With MACE-MPA-0 (machine-learned potential), we obtain for Br substituting for Cl in SrO6Cl2 (space group Fdd2) (1 in 8) a substitutional energy of 0.30 eV.
With AM05, we obtain for a neutral cadmium monovacancy (V_Cd) (site 2 of 4) in Mg2Cd4ZnSe7 (space group #160) (periodic cell with 42 atoms) a calculated largest eigenvalue gap in the neighborhood of the Fermi level of 1.033 eV and a calculated highest occupied to lowest unoccupied eigenvalue gap of 0.000 eV.
Calculations on NbWSi2C4 (space group #156) with PET-OMat-S (machine-learned potential) yield an arithmetic mean of the Voigt and Reuss shear moduli of 83.19 GPa, a Young's modulus (Voigt–Reuss–Hill average) of 219.4 GPa, a second-order elastic constant C11 of 325.1 GPa, a second-order elastic constant C12 of 117.5 GPa, a second-order elastic constant C13 of 133.4 GPa and a second-order elastic constant C33 of 414.6 GPa.
With rev-vdW-DF2, we obtain for AuGaS2 (010) (space group #9) (12.6 Å thin film) an electron affinity χ of 4.32 eV.
With DFT-r2SCAN, we obtain for the (001) surface of BaRh4Sn6 (space group I-42m) (14.4 Å film) a N(E) within ~0.2 eV of E_F of 0.422 states/eV per atom.
Calculations on KInTe2 (space group #140) with PET-OMat-S (machine-learned potential) yield an arithmetic mean of the Voigt and Reuss shear moduli of 7.50 GPa, a Young's modulus (Voigt–Reuss–Hill average) of 19.38 GPa, a second-order elastic constant C11 of 24.43 GPa, a second-order elastic constant C12 of 13.25 GPa, a second-order elastic constant C13 of 4.84 GPa and a second-order elastic constant C33 of 45.94 GPa.
With DFT-HSE06, we obtain for aluminum substituting for boron (Al_B) in Mn2Co21B6 (space group #225) (sublattice concentration 1/6) (remark: doubtful: it includes the strain energy of another functional's geometry) a substitutional energy of 1.43 eV.
Calculations on a neutral selenium self-interstitial (Se_i) in HfZr3S6Se2 (space group #1) (24-atom cell, chemical potentials of the pure elements) with MACE-MPA-0+D3(BJ) (machine-learned potential) yield a formation enthalpy of 1.28 eV.
Calculations on MgTiNi4 (space group #216) with DFT-r2SCAN yield a N(E) within ~0.4 eV of E_F of 0.792 states/eV per atom.
With rMS-RPBEl, we obtain for a neutral lanthanum monovacancy (V_La) (site 1 of 5) in MgLa14Bi (space group #123) (32-atom cell, chemical potentials of the pure elements) (remark: doubtful: it includes the strain energy of another functional's geometry) a formation enthalpy of 1.33 eV.
With r²SCAN+SOC, we obtain for Hg substituting for In in Nb3In (space group P4/mmm) (1 in 8) a N(E) within ~0.4 eV of E_F of 0.620 states/eV per atom.
With r²SCAN+rVV10+SOC, we obtain for Sr8Ag (101) (space group #139) (8.4 Å thin film) (remark: doubtful: it includes the strain energy of another functional's geometry) a specific surface energy of 0.38 J m⁻².
With HSE06+D3, we obtain for a two-dimensional (2D) nanosheet of SbGaSe2Te (space group #6) (2 ML) a calculated bandgap of 0.60 eV.
Calculations on ZrCu2Si2 (space group #69) with optPBE-vdW yield an atomic volume of 14.7 A^3/atom.
Calculations on CoNiMn2 (space group #123) with BLYP (remark: doubtful: it includes the strain energy of another functional's geometry) yield a ΔH_mix relative to NiMn (Pm-3m) and CoMn (Pm-3m) of -1.491 meV per atom.
With DFT-r2SCAN, we obtain for silicon substituting for aluminum (Si_Al) (site 2 of 2) in In2AlP3 (space group #6) (sublattice concentration 1/4) a cell length a of 7.029 Å, a lattice parameter b of 4.100 Å, a lattice constant c of 9.901 Å, an average distance from the impurity site to the 4 nearest atoms of 2.338 Å and an atomic volume change ΔΩ/Ω_0 of -0.354 %.